DFT results

VRh (#221), double counting: fixed, bands: pbesol, kelvin: 600; PBEsol+DMFT at 600 K with a fixed double counting, paramagnetic; paramagnet's gap by DMFT 0.0 eV; mass enhancement by DMFT 1.85; electronic heat capacity coefficient γ by DMFT, per formula unit 27.0 mJ/(mol K²); paramagnet's largest lasting local moment along one axis by DMFT 1.11 μB; largest instantaneous local moment along one axis by DMFT 2.14 μB
HfGe2N4 (#10); r2SCAN meta-GGA; volume 12.2 Å³/atom
Nd2Zr3N3 (#11), treated as non-magnetic; r2SCAN meta-GGA; density 7.15 g/cm³; states at Fermi level 0.556 per eV per atom
SrFe5OsO11 (#62); r2SCAN+U; largest atomic moment 3.93 μB; magnetisation 0.71 T
CmPS3 (#33); r2SCAN+rVV10; formation energy -1.20 eV/atom
VO2(M1) (#14); r2SCAN+U+rVV10; computed least direct gap 0.70 eV
ThZrSe2S2 (#10); HSE06 hybrid DFT; computed band gap 2.03 eV
Li12FeCr3Ti4O20 (Pm); r2SCAN+U (remark: the magnetic order is undecided); magnetic moment 0.05 μB/atom
Mn22RuB6 (#8), (021) facet; r2SCAN meta-GGA; surface energy 2.18 J/m2
Ba2InF7 (P21/c); r2SCAN meta-GGA; computed least direct gap 6.07 eV
BaIr(PO4)2 (#12); r2SCAN+rVV10; density 5.38 g/cm³; energy above competing phases 39 meV/atom; cohesive energy 5.60 eV/atom
Cu2NbO3 (C2/m); r2SCAN meta-GGA; density 6.08 g/cm³; energy above competing phases 281 meV/atom; cohesive energy 5.32 eV/atom
rutile MgF2 (#136), (210) facet; r2SCAN meta-GGA; surface energy 0.93 J/m2
V3NiSb5 (#36); r2SCAN+rVV10; largest atomic moment 1.92 μB; magnetisation 0.00 T; size of the spin polarisation at Fermi level 0.00 %
Rb4CaCr3Cl12 (R-3); r2SCAN+rVV10; volume 25.9 Å³/atom
CrS (#194); r2SCAN meta-GGA; magnetic moment 0.00 μB/atom
Lu2MgZrN4 (I4/mmm); r2SCAN meta-GGA; shear modulus 147 GPa; Young's modulus 350 GPa
Nb4Mo2AlBi (#47); r2SCAN meta-GGA; volume 17.6 Å³/atom
Fe7Si (#200), (111) facet; r2SCAN meta-GGA; surface energy 2.10 J/m2
Sc3O5 (#2); r2SCAN meta-GGA; volume 11.5 Å³/atom
CoNi4PdB2 (#31); DFT (PBEsol); magnetic moment 0.00 μB/atom
Cu2MgGeSe4 (#7); r2SCAN+rVV10; magnetic moment 0.00 μB/atom
MgAl2Se4 spinel; r2SCAN+rVV10; shear modulus 31 GPa; Young's modulus 82 GPa
PtAlCrSe4 (P3m1); r2SCAN+rVV10 (remark: the magnetic order is undecided); largest atomic moment 3.00 μB; magnetisation 0.07 T; size of the spin polarisation at Fermi level 17 %; lead of parallel spins over the best other order 0.0 meV per magnetic atom